Simulation summary

When La3YRu2 (C2/m, monoclinic) is calculated with r²SCAN, the worst-axis resistivity scaling figure of merit ρ0 × λ is 43.3 ×10⁻¹⁶ Ω m².

When Ba4PtAu (P4/mmm, tetragonal) is calculated with r²SCAN, the worst-axis resistivity scaling figure of merit ρ0 × λ is 30.1 ×10⁻¹⁶ Ω m².

When YAg6Zn6 (Immm, orthorhombic) is calculated with r²SCAN, the worst-axis resistivity scaling figure of merit ρ0 × λ is 16.7 ×10⁻¹⁶ Ω m².

When Rh5Cu (Cm, monoclinic) is calculated with r²SCAN, the worst-axis resistivity scaling figure of merit ρ0 × λ is 12.0 ×10⁻¹⁶ Ω m² and the spin polarization of the current is 3 %.

We ran r²SCAN on Ti3PdC (I4/mcm, tetragonal) and found that its worst-axis resistivity scaling figure of merit ρ0 × λ is 24.2 ×10⁻¹⁶ Ω m².

We ran r²SCAN on Ru5IrGa6 (Immm, orthorhombic) and found that its worst-axis resistivity scaling figure of merit ρ0 × λ is 7.97 ×10⁻¹⁶ Ω m².

When Zr3Pt2Ga4 (C2/m, monoclinic) is calculated with r²SCAN, the worst-axis resistivity scaling figure of merit ρ0 × λ is 44.5 ×10⁻¹⁶ Ω m².

When PrRhIn5 (P4/mmm, tetragonal) is calculated with r²SCAN, the worst-axis resistivity scaling figure of merit ρ0 × λ is 26.1 ×10⁻¹⁶ Ω m².

When RhZn5 (Cmmm, orthorhombic) is calculated with r²SCAN, the worst-axis resistivity scaling figure of merit ρ0 × λ is 13.1 ×10⁻¹⁶ Ω m².

We ran r²SCAN on SrCuSn3 (Cmcm, orthorhombic) and found that its worst-axis resistivity scaling figure of merit ρ0 × λ is 71.0 ×10⁻¹⁶ Ω m².

When ThPt3Si (I4mm, tetragonal) is calculated with r²SCAN, the worst-axis resistivity scaling figure of merit ρ0 × λ is 23.7 ×10⁻¹⁶ Ω m².

We ran r²SCAN on La3RuAg (Pnma, orthorhombic) and found that its worst-axis resistivity scaling figure of merit ρ0 × λ is 38.4 ×10⁻¹⁶ Ω m².

We ran r²SCAN on TaCoRu (P63/mmc, hexagonal) and found that its worst-axis resistivity scaling figure of merit ρ0 × λ is 13.9 ×10⁻¹⁶ Ω m².

We ran r²SCAN on MgRh2Zn8 (C2/m, monoclinic) and found that its worst-axis resistivity scaling figure of merit ρ0 × λ is 18.6 ×10⁻¹⁶ Ω m².

We ran r²SCAN on ordered Zr0.5Ti0.5Fe2 (P-3m1, trigonal) and found that its worst-axis resistivity scaling figure of merit ρ0 × λ is 21.7 ×10⁻¹⁶ Ω m² and its spin polarization of the current is 22 %.

When LaPdGe3 (P2/m, monoclinic) is calculated with r²SCAN, the worst-axis resistivity scaling figure of merit ρ0 × λ is 53.7 ×10⁻¹⁶ Ω m².